First-principles data

DFT-PBEsol gives a SrZrO3/BaZrO3 superlattice (perovskite structure, (111) orientation) (1 and 1 cation planes in turn, stress-free, space group Pmn21, pseudocubic axes a ≤ b ≤ c, single domain at 0 K and fixed strain) (remark: not checked against measurements; the cell is polar, so this may be a frozen ferroelectric's response) a directionally averaged static relative permittivity ε_r of 42.6, an ε_⊥(ω = 0) normal to the layers of 46.1, a static dielectric constant along a of 43.1, a static dielectric tensor component ε_bb of 42.4 and a static dielectric constant along c of 42.4.